First-principles data

crystal  system  method  remark  vertical emission energy if radiative (electron capture at charge +3) [eV]  vertical photoionization energy (electron release from charge +2) [eV]
m-HfO<sub>2</sub>  vacancy-F pair (V<sub>O</sub>–F<sub>O</sub>), on the O site with 3 Hf neighbours at a mean 2.08 Å and the O site with 3 Hf neighbours at a mean 2.08 Å, net spin 0 μB at charge +3 and 1 μB at charge +2  HISS  the pair isn't bound at some charges; such values missed their lab check  1.09  3.88